DFT results

Q: What does r²SCAN+rVV10 give for the reaction Si-N + NH3 → Si-NH2 + H-N of one molecule with one Si-N bond in non-crystalline Si₄O₅N₂ (3-bond average, typical sites) (remark: barely checked against measurements; a learned potential made the glass; probably about 0.2 eV too low, to judge by coupled cluster on molecules; at some sites the attacked bond doesn't fully break; at some sites a higher saddle may lie on the way; at some sites it includes the molecule's move from another atom, where it may react more easily)?
A: The activation energy relative to the molecule's lowest-energy state next to the bond is 2.15 eV.

Task: estimate the r²SCAN result for O_i in a-In-Ga-O (In:Ga = 3:1) (charge -2, as an oxide ion, with O bonded to Ga at 1.97 Å, Ga at 2.00 Å, In at 2.16 Å, In at 2.47 Å) (remark: a learned potential made the glass).
Answer: harmonic frequency of the defect's highest localized mode with the host clamped 534 cm-1 and Bader partial charge on that oxygen -1.34 e

Q: What does B2GP-PLYP-D3(BJ)//ωB97X-D3(BJ) give for the gas-phase dissociative ionization e⁻ + Zr(CF3)(OMe)3 → Zr(OMe)3 + CF3⁺ + 2 e⁻ (remark: not checked against measurements)?
A: The thermochemical onset at 0 K is 12.32 eV.

Task: estimate the optB88-vdW//r²SCAN+rVV10 result for the reaction SiMe3(NMe2) → SiMe3* + NMe2* (with further changes of bonds; SiMe3(NMe2) = (dimethylamino)trimethylsilane) on non-crystalline HfO₂ with 6.7 surface OH groups per square nanometer (supercell area of 1.19 nm²) (remark: r2SCAN+rVV10 missed its lab check on barriers; one patch of a glass that a learned potential made).
Answer: surface reaction barrier starting from the adsorbed state 1.48 eV and ETS relative to the separated reactants 0.30 eV

Q: What does r²SCAN on r²SCAN+rVV10 geometries give for reacted MoO2Cl2 (split into ClMoO2 (on Cu) and Cl (on Cu)) on bare (100)-oriented copper surface (θ = 0.99 nm⁻²) (remark: other products may be lower)?
A: The Φ (with adsorbate) is 4.97 eV.

Q: What does PBEsol on r²SCAN geometries give for the half-slipped configuration for 1/6[112̄] slip on (111) in a random fcc Cu₀.₉₁₇Mg₀.₀₈₃ alloy (without solute segregation) (remark: not checked against measurements)?
A: The generalized stacking fault energy is 155 mJ/m².

Task: estimate the optB88-vdW//rev-vdW-DF2 result for CH₃NH₂* → CH₂NH₂* + H* on Al/Co-terminated CoAl(110) (remark: not checked against measurements).
Answer: energy change of the surface reaction, each species adsorbed on its own -0.07 eV

Task: estimate the ωB97M-V//PBE0-D3(BJ) result for the gas-phase reaction ZrEt4 + H2O → ZrEt3(OH) + C2H6 (remark: not checked against measurements; the reactants first form a complex; the barrier from the reactants' complex may be much higher).
Answer: ΔH^‡ at 298 K for one step, referenced to isolated reactants -26.2 kJ mol⁻¹, single-step activation free energy from separated reactants at 298 K and 1 bar 28 kJ mol⁻¹, single-step activation free energy from separated reactants at 500 K and 1 bar 63 kJ mol⁻¹ and single-step activation free energy from separated reactants at 700 K and 1 bar 97 kJ mol⁻¹